crystal & symmetry & system & method & shortest distance from Co to the nearest Co [Å] & shortest distance from Co to the nearest Al [Å] & shortest distance from Al to the nearest Al [Å] \\
\hline
cubic AlCo & Pm-3m & random distribution of Al on the Co sublattice, 11.8 per 100 lattice sites, i.e. 24% of the Co sublattice, ferromagnetic initialization & PBEsol & 2.75 & 2.34 & 2.48 \\